## the (30-34)[1-210] symmetric tilt grain boundary in hcp Hf
RPBE results
remark: not checked against measurements
work of separation (W_sep): 2.81 J m-2

## (33-65) twin in WC-type TaN
RPBE results
remark: not checked against measurements; a lower structure may exist; the cut leaves faces that lie above the crystal's plain ones
work of separation (W_sep): 3.02 J m-2

## Ti-terminated C49 TiSi2(010) / 8 Cl atoms per nm² / Si2-terminated C49 TiSi2(010) junction, listed from the bottom up, close-packed rows parallel
r2SCAN meta-GGA results
remark: this method missed its lab check; an idealized interface
minimum work of separation: 0.21 J m-2

## (22-43)[1-100] STGB in hcp Zr
RPBE results
remark: not checked against measurements; may depend on the cell's size; the boundary is a wide layer
work of separation (W_sep): 2.68 J m-2